Computed values

r²SCAN gives Sc$_6$ZrSn (space group P4/mmm, tetragonal) a CIELAB lightness L* of 78, a color coordinate a* of 1, a CIELAB b* of 6 and a chroma C* of 7.
HSE06 gives Sr$_2$Ru$_2$Ge$_2$C (space group C2/m, monoclinic) a calculated band-gap energy of 0.00 eV.